Computed values

| Compound | Space group | Method | Remark | Heat of formation [eV/atom] |
|---|---|---|---|---|
| Ca3In3Si2TaO14 | No. 150 | rSCAN | doubtful: it includes the strain energy of another functional's geometry | -2.79 |
| Zr8Co4SnSb3 | No. 8 | HSE06 | doubtful: it includes the strain energy of another functional's geometry | -0.45 |
| Zr3PdNiCuAl3 | No. 174 | r2SCAN+rVV10 | - | -0.66 |
| Sr3Zn4Si2 | C2/m | SG4 | doubtful: it includes the strain energy of another functional's geometry | -0.32 |
| ZrZnSnAl | No. 47 | PET-OMat-S (machine-learned potential) | - | -0.31 |
| LiBi | No. 194 | SevenNet-l3i5 (machine-learned potential) | - | -0.18 |
| C4H8N2O4 | No. 12 | r²SCAN | doubtful: it includes the strain energy of another functional's geometry | -0.58 |
| SbGaCl6 | No. 148 | PBEsol | - | -0.96 |
| Li3PS4 | I-42m | r²SCAN | - | -1.10 |
| GaBiN | No. 166 | r2SCAN+rVV10 | - | -0.13 |
| NbMo5W3 | Imm2 | PET-OMat-S (machine-learned potential) | - | -0.04 |
| BaAg2Pd | No. 63 | PET-OMat-S (machine-learned potential) | - | -0.30 |